{"formula": "NaLaSe4", "sg": "P4/nbm", "xc": "r2SCAN+rVV10 shifted to the HSE06 gap", "no(589 nm)": 3.19, "real part of the refractive index for E ∥ c at 589 nm": 2.46}